crystal & symmetry & method & remark & direction-averaged hole mass mh (harmonic mean) [m0] \\
\hline
C14H24Si2 & C2/m & rVV10 & doubtful & 2.775 \\
Au2AlAsSe4 & I-4 & DFT-r2SCAN & - & 0.458 \\